Computed values

Q: What does r²SCAN+rVV10 give for the IrAl/Ga$_{0.67}$Sc$_{0.33}$N/IrAl stack in short circuit ((0001)-oriented wurtzite film, Ir-terminated (001) electrodes) (8 cation planes, zigzag-chain ordered alloy of the minority cation, CsCl-type IrAl clamped to the film's in-plane lattice parameter, abrupt single-domain supercell, planes numbered from the interface facing the tail of P) (remark: not checked against measurements)?
A: The LDOS at E$_{F}$ (cation plane 7) is 0.021 per eV per cation and the LDOS at E$_{F}$ (cation plane 8) is 0.066 per eV per cation.